DFT results

* SnS [No. 129]: r2SCAN+rVV10 magnetization M 0.00 μB/atom
* Ba2NiSe [No. 63]: r2SCAN cell volume per atom 34.7 A^3/atom